First-principles data

hexagonal tungsten monocarbide (WC) (P6̄m2, No. 187), Ga impurity, rich limits from the elemental reference phases or the onset of spontaneous vacancy formation, neglecting secondary compound phases; optB86b-vdW on r2SCAN geometries (remark: not checked against measurements); equilibrium Ea for interstitial diffusion from the ground-state site, W-rich 5.28 eV; equilibrium Ea for interstitial diffusion from the ground-state site, C-rich 5.77 eV